First-principles data

wurtzite MgS (space group P63mc), started as wurtzite by TPSS -> theoretical smallest direct gap 3.718 eV
tetragonal KAg2PS4 (space group I-42m), at 4 GPa by HSE06@PBE -> theoretical smallest direct gap 2.195 eV
orthorhombic VWO5 (space group Pmm2) by PBE -> net moment 0.09 μB per atom
tetragonal HfZr3O8 (space group P-4m2), -2.4% biaxial strain in the (001) plane, other dimensions held by PBEsol -> mean distance to the nearest neighbour 2.052 Å, shortest distance from Zr to its first shell of neighbours 2.053 Å, longest distance from Zr to its first shell of neighbours 2.055 Å